Simulation summary

Crystal & Space group & System & Theory & Remark & Average phonon-defect scattering rate at 0.5 THz due to force-constant changes only [ns⁻¹] \\
\hline
ZnInGaO4 & R3m & P-for-Ga substitution (PGa), ordered approximant, net defect charge +2 e, 1×10²⁶ defects/m³, e-ph scattering omitted & r2SCAN + T-matrix and Boltzmann transport & this method missed its lab check on dopants that give free carriers; the defect's scattering is probably a little low; the real, disordered material conducts heat much less well & 0.014 \\